Simulation summary

compound & system & method & remark & length of the breaking Si-Cl bond in the transition state [Å] & transition-state imaginary-mode wavenumber with immobile slab atoms, sign dropped [cm^-1] & Q$_{ads}$^TS (Bader, net) [e] & ZPE correction to the forward barrier [eV] \\
\hline
surface reaction SiClN(C(CH$_{3}$)(NCH(CH$_{3}$)$_{2}$))(CH(CH$_{3}$)$_{2}$)(ads) → SiN(C(CH$_{3}$)(NCH(CH$_{3}$)$_{2}$))(CH(CH$_{3}$)$_{2}$)(ads) + Cl(ads) on δ-Ni$_{2}$Si(100) with Ni termination (lattice parameters b < a < c) & - & rev-vdW-DF2 & - & 2.46 & 32 & 0.23 & -0.01 \\
the reaction SiH2Cl2* → SiH2Cl* + Cl* on Si-terminated C54-TiSi2(111) precovered with 3.7 N(CH3)2 per nm² & 1.36 nm² cell & rev-vdW-DF2 & the layer rearranges into a higher form than its reference, and a lower one may exist & 2.62 & 120 & -0.82 & -0.05 \\